Relaxed structures from a DFT study of Ge on Al's site next to Ti on Al's site in AlN (P63mc)

They can include metastable forms, forms that only their symmetry keeps from distorting, and reference structures, such as a clean host or a free molecule. Many lattices were held, and may come from another functional. Learned potentials proposed many of the starting structures, and made any amorphous part.

A supercell with the defect (78 Al, 1 Ge, 80 N and 1 Ti atoms, charge -2), relaxed in r2SCAN:
160
Lattice="-12.4285 0 0 6.2142 -5.3817 9.9579 -1.5536 13.4542 0" pbc="T T T"
Al -12.4 1.727 0.041
Al -9.329 1.776 -0.001
Al -10.874 4.47 0.009
Al -12.425 7.181 0.011
Al -9.334 7.187 0.003
Al -1.542 9.845 0
Al -10.922 9.922 0.033
Al -7.785 9.876 0.007
Al -4.657 9.877 0.001
Al -9.344 12.56 0.003
Al -6.224 12.554 0.01
Ge -12.638 12.433 0.154
N -7.745 -0.907 1.904
N -4.671 -0.9 1.905
N -1.665 -0.846 1.871
N -9.313 1.818 1.9
N -6.223 1.785 1.895
N -3.114 1.812 1.898
N 0.008 1.808 1.946
N -10.873 4.483 1.908
N -7.758 4.487 1.882
N -4.666 4.48 1.877
N -1.558 4.489 1.897
N -9.322 7.17 1.9
N -6.215 7.177 1.886
N -3.124 7.157 1.893
N 0.012 7.163 1.905
N -1.566 9.737 1.868
N -10.862 9.867 1.937
N -7.77 9.866 1.906
N -4.665 9.867 1.9
Ti -1.32 11.794 2.178
Al -7.784 0.884 2.501
Al -4.659 0.895 2.482
Al -1.562 0.899 2.503
Al -9.309 3.601 2.482
Al -6.211 3.578 2.467
Al -3.112 3.594 2.48
Al -0.011 3.602 2.504
Al -10.876 6.273 2.491
Al -7.763 6.277 2.467
Al -4.667 6.269 2.47
Al -1.559 6.286 2.478
Al -9.317 8.96 2.497
Al -6.211 8.972 2.479
Al -3.11 8.961 2.493
Al -0.004 8.965 2.505
Al -7.754 11.662 2.501
Al -4.662 11.664 2.504
Al -10.847 1.011 2.646
Al -10.765 11.627 2.647
N -10.644 -0.763 2.788
N -6.182 -1.791 4.399
N -3.112 -1.79 4.401
N -7.767 0.894 4.409
N -4.657 0.898 4.39
N -1.559 0.915 4.409
N -9.309 3.611 4.379
N -6.206 3.58 4.366
N -3.111 3.594 4.384
N -0.022 3.625 4.404
N -7.762 6.274 4.365
N -4.664 6.273 4.369
N -1.562 6.286 4.38
N 1.548 6.273 4.384
N -9.3 8.945 4.387
N -6.209 8.972 4.376
N -3.114 8.96 4.388
N 0.011 8.96 4.405
N -9.173 -1.88 4.548
N -0.034 -1.814 4.491
N 1.55 1.07 4.549
Al 1.583 -0.881 4.753
Al -7.755 4.48 4.948
Al -6.212 7.179 4.949
Al -7.715 -0.901 5.047
Al -4.644 -0.897 4.991
Al -1.534 -0.904 4.977
Al -9.295 1.836 5.038
Al -6.21 1.791 4.977
Al -3.11 1.8 4.986
Al -0.03 1.84 5.035
Al -4.664 4.485 4.965
Al -1.57 4.503 4.986
Al 1.554 4.483 4.98
Al -9.323 7.165 4.953
Al -3.113 7.181 4.965
Al -0.007 7.174 4.981
Al 1.577 9.82 5.034
Al -7.763 9.866 4.975
Al -4.65 9.872 4.97
Al -1.555 9.883 4.972
N 1.576 -0.886 6.833
N -7.763 4.458 6.826
N -9.345 7.179 6.83
N -6.229 7.169 6.833
N -6.212 -3.593 6.867
N -3.1 -3.59 6.863
N 0.003 -3.612 6.892
N 3.109 -3.621 6.921
N -7.728 -0.888 6.934
N -4.657 -0.9 6.894
N -1.571 -0.881 6.897
N -6.205 1.793 6.877
N -3.119 1.807 6.89
N -0.028 1.816 6.926
N 3.138 1.808 6.922
N -4.668 4.488 6.856
N -1.569 4.492 6.887
N 1.553 4.482 6.879
N -3.113 7.178 6.857
N -0.012 7.163 6.879
Al 0.023 -1.784 7.391
Al 3.102 -1.79 7.426
Al 1.556 0.887 7.422
Al -7.798 6.259 7.372
Al -4.674 6.289 7.443
Al -6.208 8.956 7.446
Al -6.197 -1.815 7.502
Al -3.101 -1.802 7.473
Al -7.752 0.902 7.498
Al -4.661 0.894 7.478
Al -1.568 0.901 7.482
Al -6.213 3.59 7.457
Al -3.126 3.602 7.485
Al -0.009 3.604 7.487
Al 3.114 3.597 7.484
Al -1.571 6.286 7.475
Al 1.55 6.28 7.467
Al -3.107 8.967 7.465
Al -0.006 8.957 7.482
Al 3.117 8.958 7.473
N -7.949 6.173 9.191
N -4.636 -4.477 9.309
N 0.002 -1.796 9.336
N 1.547 0.895 9.349
N -6.205 3.578 9.347
N -4.644 6.295 9.307
N -1.554 -4.485 9.369
N 1.552 -4.49 9.382
N 4.668 -4.477 9.36
N -6.203 -1.828 9.399
N -3.106 -1.801 9.374
N 3.111 -1.796 9.352
N -4.664 0.888 9.376
N -1.567 0.905 9.38
N 4.669 0.894 9.391
N -3.135 3.605 9.386
N -0.012 3.602 9.381
N 3.092 3.573 9.368
N -1.568 6.285 9.371
N 1.524 6.282 9.357
Al -0.004 -3.585 9.944
Al 3.114 -3.587 9.949
Al -1.547 -0.903 9.934
Al 1.553 -0.901 9.922
Al 0.001 1.797 9.938
Al 4.666 -0.914 9.951
Al 3.098 1.788 9.951
Al 3.092 7.193 9.956
